compound & space group & system & theory & distance from the Sn atom to its nearest neighbour, Mo (charge 0) [Å] & displacement of the Sn atom from the lattice site (charge 0) [Å] & distance from the Sn atom to its nearest neighbour, Mo (charge -1) [Å] & displacement of the Sn atom from the lattice site (charge -1) [Å] & distance from the Sn atom to its nearest neighbour, Mo (charge -2) [Å] & displacement of the Sn atom from the lattice site (charge -2) [Å] \\
\hline
2H-MoS$_2$ & #194 & tin dopant on a sulfur site & HSE06 & 2.93 & 0.65 & 2.83 & 0.54 & 2.77 & 0.48 \\